Compound	Case	Theory	Remark	Result
gas-phase reaction MoOCl4 + HF → MoOFCl3 + HCl	-	ωB97M(2)//PBE0-D3(BJ)	not checked against measurements; the barrier from the reactants' complex may be much higher	one-step activation enthalpy at 298 K relative to the separated reactants 22.0 kJ mol⁻¹
the gas-phase reaction BH2OH → BHO + H2	-	r²SCAN+rVV10//PBE0-D3(BJ)	the same calculation in ωB97M-V missed its lab check on main-group barriers	transition-state enthalpy relative to reactants at 298 K, one step 215.4 kJ mol⁻¹
gas-phase reaction Ru(allyl)2(CO)2 + NH3 → Ru(allyl)(NH2)(CO)2 + propene	-	ωB97M-V//PBE0-D3(BJ)	not checked against measurements; the saddle lies below the separated products; the barrier from the reactants' complex may be much higher	one-step activation enthalpy at 298 K relative to the separated reactants 77.9 kJ mol⁻¹; one-step Gibbs free energy barrier at 298 K and 1 bar relative to the separated reactants 124 kJ mol⁻¹; one-step Gibbs free energy barrier at 500 K and 1 bar relative to the separated reactants 156 kJ mol⁻¹; one-step Gibbs free energy barrier at 700 K and 1 bar relative to the separated reactants 188 kJ mol⁻¹
gas-phase reaction Sn(vinyl)Cl3 → SnHCl3 + C2H2	-	r²SCAN-D4//PBE0-D3(BJ)	not checked against measurements	HTS − H_reactants at 298 K, single step 339.4 kJ mol⁻¹
addition VOCl3(g) + HCl(g) → V(OH)Cl4(g)	-	ωB97M-V//ωB97X-D3(BJ)	not checked against measurements	enthalpic barrier at 298 K from infinitely separated reactants along the singlet reaction path 121.2 kJ mol⁻¹
gas-phase reaction GaMe2(tBu) → GaHMe2 + Me2C=CH2	-	r²SCAN-D4//PBE0-D3(BJ)	the same calculation in ωB97M-V missed its lab check	HTS − H_reactants at 298 K, single step 130.2 kJ mol⁻¹
gas-phase reaction Al(CH3)2Br → Al(CH2)Br + CH4	-	RPBE//PBE0-D3(BJ)	the same calculation in ωB97M-V missed its lab check on main-group barriers	transition-state enthalpy relative to reactants at 298 K, one step 305.8 kJ mol⁻¹
gas-phase reaction Ti(OMe)4 + H2O → Ti(OH)(OMe)3 + MeOH	-	ωB97M(2)//PBE0-D3(BJ)	not checked against measurements; the saddle lies below the separated products; the barrier from the reactants' complex may be much higher	one-step activation enthalpy at 298 K relative to the separated reactants 7.9 kJ mol⁻¹
gas-phase oxidative-addition pathway from PtCl2(CO) + CH3CH2I to Pt(C2H5)Cl2I(CO)	-	PW6B95-D3(BJ)//ωB97X-D3(BJ)	the same calculation in ωB97M-V missed its lab check on activation energies; backside and radical paths weren't searched	enthalpic barrier at 298 K from infinitely separated reactants along the singlet reaction path -3.0 kJ mol⁻¹
gas-phase reaction MoOF4 + Si(OH)2(OSiH3)2 → MoO(OSi(OH)(OSiH3)2)F3 + HF	second reactant: a molecular model of a geminal silanol; surface modeled: silica	ωB97M-V//ωB97X-D3(BJ) (ωB97X-V for some structures)	not checked against measurements	enthalpic barrier at 298 K from infinitely separated reactants along the singlet reaction path 5.6 kJ mol⁻¹
the gas-phase reaction Al(iPr-amd)Cl2 → Al(CH3)Cl2 + CH3CH(CH3)NC(CH3)NCHCH3	iPr-amd: N,N'-diisopropylacetamidinate	PBE0-D3(BJ)	the same calculation in ωB97M-V missed its lab check on main-group barriers; the saddle lies below the separated products; a bond opens before this saddle, over an unknown barrier	transition-state enthalpy relative to reactants at 298 K, one step 246.8 kJ mol⁻¹; activation entropy of an individual reaction step at 298 K and 1 bar -24 J/(mol K)
gas-phase reaction ZrCp2(OtBu)2 → ZrCp2(OH)(OtBu) + Me2C=CH2	-	r²SCAN-D4//PBE0-D3(BJ)	not checked against measurements	HTS − H_reactants at 298 K, single step 225.7 kJ mol⁻¹
gas-phase reaction SiI3CH2CHCH2 → SiI2CHCHCH2 + HI	-	ωB97M(2)//PBE0-D3(BJ)	the same calculation in ωB97M-V missed its lab check on main-group barriers	transition-state enthalpy relative to reactants at 298 K, one step 298.5 kJ mol⁻¹
gas-phase reaction SiH2(NEt2)2 → SiH2(NHEt)(NEt2) + C2H4	-	ωB97M-V//PBE0-D3(BJ)	not checked against measurements	HTS − H_reactants at 298 K, single step 283.8 kJ mol⁻¹; Δ‡G (one step, 298 K, 1 bar) 288 kJ mol⁻¹; Δ‡G (one step, 500 K, 1 bar) 289 kJ mol⁻¹; Δ‡G (one step, 700 K, 1 bar) 290 kJ mol⁻¹
gas-phase reaction LaEt3 + NH3 → LaEt2(NH2) + C2H6	-	CCSD(T)//PBE0-D3(BJ)	not checked against measurements; the reactants first form a complex; the barrier from the reactants' complex may be much higher	one-step activation enthalpy at 298 K relative to the separated reactants -27.0 kJ mol⁻¹
gas-phase reaction Si(CH3)2(N(CH3)2)2 + Si(OCH3)(OSiH3)3 → Si(CH3)2(OCH3)(N(CH3)2) + Si(OSiH3)3(N(CH3)2)	second reactant: a molecular model of a methoxy group; surface modeled: silica	r²SCAN-D4//ωB97X-D3(BJ)	not checked against measurements; part of the path wasn't followed, so the barrier may be higher	enthalpic barrier at 298 K from infinitely separated reactants along the singlet reaction path 72.1 kJ mol⁻¹
gas-phase reaction Mo((CH3)3CN)2(N(CH3)2)2 → MoH((CH3)3CN)2(N(CH3)2) + CH3NCH2	-	r²SCAN-D4//PBE0-D3(BJ)	the same calculation in ωB97M-V missed its lab check on main-group barriers	transition-state enthalpy relative to reactants at 298 K, one step 190.2 kJ mol⁻¹
gas-phase reaction V(OtBu)4 + H2O → V(OH)(OtBu)3 + tBuOH	-	r²SCAN-D4//PBE0-D3(BJ)	not checked against measurements; the barrier from the reactants' complex may be much higher	one-step activation enthalpy at 298 K relative to the separated reactants 32.7 kJ mol⁻¹
the gas-phase reaction SiHF3 → SiF2 + HF	-	PBE0-D3(BJ)	the same calculation in ωB97M-V missed its lab check on main-group barriers	transition-state enthalpy relative to reactants at 298 K, one step 348.6 kJ mol⁻¹; activation entropy of an individual reaction step at 298 K and 1 bar 18 J/(mol K)
the gas-phase reaction Ca(OiPr)2 → CaH(OiPr) + Me2CO	-	ωB97M-V	not checked against measurements; the saddle lies below the separated products	HTS − H_reactants at 298 K, single step 117.6 kJ mol⁻¹; Δ‡G (one step, 298 K, 1 bar) 116 kJ mol⁻¹; Δ‡G (one step, 500 K, 1 bar) 115 kJ mol⁻¹; Δ‡G (one step, 700 K, 1 bar) 114 kJ mol⁻¹; one-step entropy change on activation at 298 K and 1 bar 5 J/(mol K)
the gas-phase reaction AsH2Et → AsH3 + C2H4	-	ωB97M-V//PBE0-D3(BJ)	not checked against measurements	HTS − H_reactants at 298 K, single step 275.9 kJ mol⁻¹; Δ‡G (one step, 298 K, 1 bar) 275 kJ mol⁻¹; Δ‡G (one step, 500 K, 1 bar) 274 kJ mol⁻¹; Δ‡G (one step, 700 K, 1 bar) 273 kJ mol⁻¹
gas-phase reaction Si(NHEt)(NMe2)3 → SiH(NMe2)3 + HN=CHMe	-	r²SCAN-D4//PBE0-D3(BJ)	not checked against measurements	HTS − H_reactants at 298 K, single step 297.1 kJ mol⁻¹
the gas-phase reaction HfCl4 + cyclo[CH2SiH2CH2SiH2] → Hf(CH2SiH2CH2SiH2Cl)Cl3	second reactant: a molecular model of a carbosilane ring of two Si; surface modeled: a low-k organosilicate	CCSD(T)//ωB97X-D3(BJ)	not checked against measurements; another of the model's groups binds in the highest saddle, which may lie too low; its basis overbinds saddles with such heavy atoms, so the barrier is probably too low	enthalpic barrier at 298 K from infinitely separated reactants along the singlet reaction path 93.0 kJ mol⁻¹
gas-phase ligand exchange SiHCl3 + Al(N(CH3)2)3 → SiHCl2N(CH3)2 + Al(N(CH3)2)2Cl	-	ωB97M-V//ωB97X-D3(BJ)	not checked against measurements	enthalpic barrier at 298 K from infinitely separated reactants along the singlet reaction path -17.8 kJ mol⁻¹
gas-phase reaction SiH3OC(CF3)(CHC(CF3)(O)) → SiHOC(CF3)(CHC(CF3)(O)) + H2	-	rev-vdW-DF2//ωB97M-V	the same calculation in ωB97M-V missed its lab check on main-group barriers	transition-state enthalpy relative to reactants at 298 K, one step 221.6 kJ mol⁻¹
gas-phase reaction TiCl3(OEt) → TiHCl3 + MeCHO	-	PBE0-D3(BJ)	not checked against measurements; the saddle lies below the separated products	HTS − H_reactants at 298 K, single step 231.9 kJ mol⁻¹; one-step entropy change on activation at 298 K and 1 bar -4 J/(mol K)
gas-phase reaction Se(SiMe3)2 + H2O → Se(SiMe3)(OH) + SiHMe3	-	ωB97M-V//PBE0-D3(BJ)	not checked against measurements; the barrier from the reactants' complex may be much higher	one-step activation enthalpy at 298 K relative to the separated reactants 400.1 kJ mol⁻¹; one-step Gibbs free energy barrier at 298 K and 1 bar relative to the separated reactants 437 kJ mol⁻¹; one-step Gibbs free energy barrier at 500 K and 1 bar relative to the separated reactants 465 kJ mol⁻¹; one-step Gibbs free energy barrier at 700 K and 1 bar relative to the separated reactants 493 kJ mol⁻¹
gas-phase reaction BiCl3 + H2O → BiCl2(OH) + HCl	-	r²SCAN-D4//PBE0-D3(BJ)	not checked against measurements; the saddle lies below the separated products; the barrier from the reactants' complex may be much higher	one-step activation enthalpy at 298 K relative to the separated reactants 22.8 kJ mol⁻¹
the gas-phase reaction Hf(CH3O)(MeCp)2(CH3) + HOSiH2OSiH2OH → Hf(OSiH2OSiH2OH)(MeCp)2(CH3) + CH3OH	second reactant: a molecular model of a pair of neighbouring silanols; surface modeled: silica	PW6B95-D3(BJ)//ωB97X-D3(BJ)	not checked against measurements; a proton relay through the neighboring OH wasn't searched, and can be far lower	enthalpic barrier at 298 K from infinitely separated reactants along the singlet reaction path -28.3 kJ mol⁻¹
gas-phase reaction MoOF4 + SiH3NHSiH3 → MoO(N(SiH3)2)F3 + HF	second reactant: a molecular model of an imide bridge; surface modeled: silicon nitride	PBE0-D3(BJ)//ωB97X-D3(BJ) (ωB97X-V for some structures)	not checked against measurements	enthalpic barrier at 298 K from infinitely separated reactants along the singlet reaction path 37.3 kJ mol⁻¹
the gas-phase reaction Pb(NEt2)4 → Pb(NHEt)(NEt2)3 + C2H4	-	PBE0-D3(BJ)	not checked against measurements	HTS − H_reactants at 298 K, single step 219.5 kJ mol⁻¹; one-step entropy change on activation at 298 K and 1 bar 0 J/(mol K)
homogeneous gas reaction in which NbF5 and SiH2Cl2 swap ligands to yield NbClF4 and SiH2ClF	-	PBE0-D3(BJ)//ωB97X-D3(BJ)	not checked against measurements	enthalpic barrier at 298 K from infinitely separated reactants along the singlet reaction path 44.8 kJ mol⁻¹